Computed values

sapphire (aluminum(III) oxide), O-site N (N(O)), charge -1, C2 symmetry
functional: HSE06 at r2SCAN's lattice
average N–Al bond length over 4 bonds to the defect N: 1.852 angstrom